compound & symmetry & system & method & remark & result \\
\hline
BaHOBr & P3m1, #156 & - & r²SCAN & - & average ε$_{∞}$ 3.063; directionally averaged long-wavelength refractive index 1.750; refractive index difference n$_{e}$ − n$_{o}$ -0.057 \\
Cs$_{2}$SiAsP & Ima2, #46 & - & r2SCAN+D4 & - & average ε$_{∞}$ 5.288; directionally averaged long-wavelength refractive index 2.300 \\
monoclinic AcAs₄K₂LaLi₄ & C2/m & +0.5% isotropic strain within the (001) plane & PBEsol & doubtful & average ε$_{∞}$ 9.373; directionally averaged long-wavelength refractive index 3.062 \\
InGaSSe2 & Cc & - & PBEsol & - & average ε$_{∞}$ 5.687; directionally averaged long-wavelength refractive index 2.385 \\
BiTeF & P63mc & - & r2SCAN+D3(BJ)-ATM & - & average ε$_{∞}$ 8.085; directionally averaged long-wavelength refractive index 2.844 \\
RuTeSe & Pmn2$_{1}$, #31 & - & PBEsol & doubtful & average ε$_{∞}$ 19.96; average κ$_{L}$ at room temperature 23.40 W m-1 K-1; mean phonon thermal conductivity κ$_{ph}$ at room temperature, excluding phonon-isotope scattering 26.48 W m-1 K-1; directionally averaged long-wavelength refractive index 4.467 \\
MgCuAgHfTe$_{4}$ & I$\bar{4}$, #82 & - & PBEsol & doubtful & average ε$_{∞}$ 9.355; directionally averaged long-wavelength refractive index 3.059 \\
Be$_{2}$Hg$_{2}$ZnS$_{5}$ & I$\bar{4}$m2, #119 & uniaxial strain ∥ [110]: -2.4% & PBEsol & doubtful & average ε$_{∞}$ 7.450; directionally averaged long-wavelength refractive index 2.729 \\
Ba$_{2}$PtH$_{4}$ & I4/mmm, #139 & - & PBEsol & doubtful: two programs disagree under PBEsol & average ε$_{∞}$ 7.372; directionally averaged long-wavelength refractive index 2.715; refractive index difference n$_{e}$ − n$_{o}$ -0.222 \\
PtGeS & P2$_{1}$3, #198 & - & PBEsol & - & average ε$_{∞}$ 18.64; directionally averaged long-wavelength refractive index 4.318; refractive index difference n$_{e}$ − n$_{o}$ 0.000 \\
Bi2OSe2 & C2/m & - & HLE16 & - & average ε$_{∞}$ 8.510; directionally averaged long-wavelength refractive index 2.917 \\
ScAlN$_{2}$ & I4$_{1}$/amd, #141 & -3% (110) biaxial strain & PBEsol & doubtful & average ε$_{∞}$ 8.090; directionally averaged long-wavelength refractive index 2.844 \\